Calculated properties

- tetragonal AlReMn in I4mm: DFT (LDA) (remark: doubtful: it includes the strain energy of another functional's geometry) energy of mixing from Mn2Al and Re2Al in the I4/mmm structure 4.539 meV/atom